DFT results

## tetragonal VFe<sub>2</sub>Sn (space group I4/mmm)
SevenNet-l3i5 (machine-learned potential) results
remark: doubtful
ΔH<sub>f</sub>: -0.05 eV atom⁻¹

## hexagonal TiSiC<sub>2</sub> (space group P6<sub>3</sub>mc)
revPBE results
remark: doubtful: it includes the strain energy of another functional's geometry
ΔH<sub>f</sub>: -0.13 eV atom⁻¹

## trigonal Mg<sub>4</sub>TiSiO<sub>8</sub> (space group P3m1)
DFT (r2SCAN) results
ΔH<sub>f</sub>: -3.07 eV atom⁻¹

## trigonal Ge<sub>7</sub>C (space group P3m1)
DFT (LDA) results
ΔH<sub>f</sub>: 0.35 eV atom⁻¹

## LiCaGa2 (space group F-43m)
DFT (LDA) results
remark: doubtful: it includes the strain energy of another functional's geometry
ΔH<sub>f</sub>: -0.31 eV atom⁻¹

## orthorhombic GaAlAs<sub>2</sub> (space group Pmc2<sub>1</sub>)
DFT (PBEsol) results
ΔH<sub>f</sub>: -0.36 eV atom⁻¹

## orthorhombic CuNbO<sub>3</sub> (space group Cmcm)
DFT (PBEsol) results
ΔH<sub>f</sub>: -1.93 eV atom⁻¹

## InGaAs2 (space group Cm), Cm order with 56% unlike pairs
DFT (PBEsol) results
ΔH<sub>f</sub>: -0.24 eV atom⁻¹

## triclinic ScAlB<sub>2</sub>N<sub>4</sub> (space group P1), P1 ordering, 67% unlike pairs
MACE-MPA-0 (machine-learned potential) results
remark: doubtful: the cells may differ in a second way, such as a distortion that only some of them made, so their differences needn't come from the stated change
ΔH<sub>f</sub>: -1.30 eV atom⁻¹

## CaZrB4C4 (space group P4/m)
MACE-MPA-0 (machine-learned potential) results
ΔH<sub>f</sub>: -0.32 eV atom⁻¹

## hexagonal NaW<sub>3</sub>O<sub>9</sub> (space group P6/mmm)
DFT (PBE) results
ΔH<sub>f</sub>: -2.16 eV atom⁻¹

## rock-salt ZrC (space group Fm-3m)
r2SCAN+rVV10 results
ΔH<sub>f</sub>: -1.08 eV atom⁻¹
observed: formation enthalpy = -48.5 kcal/mol (298 K)

## trigonal MgCdZn<sub>2</sub>O<sub>4</sub> (space group P3m1)
SevenNet-l3i5 (machine-learned potential) results
ΔH<sub>f</sub>: -1.59 eV atom⁻¹

## tetragonal TaGeSi (space group P4/mmm)
DFT (PBEsol) results
ΔH<sub>f</sub>: -0.38 eV atom⁻¹

## Al3PNSb (space group P3m1)
DFT (PBE) results
ΔH<sub>f</sub>: -0.27 eV atom⁻¹

## tetragonal TiAgPt<sub>2</sub> (space group P4/mmm)
PET-OMat-S (machine-learned potential) results
ΔH<sub>f</sub>: -0.46 eV atom⁻¹

## NaBi2 (space group Fd-3m)
DFT (LDA) results
ΔH<sub>f</sub>: -0.13 eV atom⁻¹

## rhombohedral Ge<sub>2</sub>BiSbTe<sub>5</sub> (space group R3m)
DFT (LDA) results
remark: doubtful: it includes the strain energy of another functional's geometry
ΔH<sub>f</sub>: -0.11 eV atom⁻¹

## hexagonal InScS<sub>3</sub> (space group P6<sub>3</sub>/mmc)
MACE-MPA-0 (machine-learned potential) results
ΔH<sub>f</sub>: -1.11 eV atom⁻¹

## PtAg3 (space group Pm-3m)
DFT (r2SCAN) results
ΔH<sub>f</sub>: -0.02 eV atom⁻¹

## orthorhombic Hf<sub>2</sub>ZrTiO<sub>8</sub> (space group Pmm2)
DFT (PBE) results
remark: doubtful: it includes the strain energy of another functional's geometry
ΔH<sub>f</sub>: -3.33 eV atom⁻¹

## tetragonal KScNb<sub>2</sub>O<sub>6</sub> (space group P4/mmm)
DFT (PBE) results
ΔH<sub>f</sub>: -2.49 eV atom⁻¹

## SnPbSTe (space group Pmn21)
DFT (LDA) results
remark: doubtful: it includes the strain energy of another functional's geometry
ΔH<sub>f</sub>: -0.36 eV atom⁻¹

## cubic LiMo<sub>2</sub>O<sub>4</sub> (space group Fd-3m)
DFT (PBEsol) results
ΔH<sub>f</sub>: -1.87 eV atom⁻¹

## hexagonal NiS, P-3m1 before relaxation
RPBE results
remark: doubtful: it includes the strain energy of another functional's geometry
ΔH<sub>f</sub>: -0.18 eV atom⁻¹
observed: formation enthalpy = -92.8 kJ/mol (NiAs type, 298 K)

## monoclinic Pb<sub>2</sub>ZrSnSe<sub>6</sub> (space group Cm)
DFT (PBEsol) results
ΔH<sub>f</sub>: -0.55 eV atom⁻¹

## tetragonal Mg<sub>4</sub>ZnS<sub>5</sub> (space group I4/m)
DFT (PBE) results
ΔH<sub>f</sub>: -1.24 eV atom⁻¹

## rhombohedral ReTe<sub>2</sub> (space group R3m)
r2SCAN+rVV10 results
remark: doubtful: it includes the strain energy of another functional's geometry
ΔH<sub>f</sub>: 0.17 eV atom⁻¹

## trigonal In<sub>2</sub>GaAs<sub>3</sub> (space group P3m1)
DFT (PBE) results
ΔH<sub>f</sub>: -0.25 eV atom⁻¹

## orthorhombic LiCu<sub>2</sub>VO<sub>3</sub> (space group Pnnm)
PBE+U results
ΔH<sub>f</sub>: -1.40 eV atom⁻¹

## trigonal Al<sub>2</sub>Co (space group P-3m1)
DFT (PBEsol) results
ΔH<sub>f</sub>: -0.25 eV atom⁻¹

## PbMgCdSn2S5 (space group Amm2)
DFT (r2SCAN) results
remark: doubtful: it includes the strain energy of another functional's geometry
ΔH<sub>f</sub>: -0.74 eV atom⁻¹